Calculations on RuNiAg2 (space group P4/mmm) with DFT-PBE yield a calculated density of 10.34 g/cc, an average nearest-neighbor distance ⟨dNN⟩ of 2.707 Å, an a-axis length of 2.707 Å, a c-axis lattice parameter of 8.224 Å and a mean distance between the silver site and the 14 closest atoms of 2.926 Å.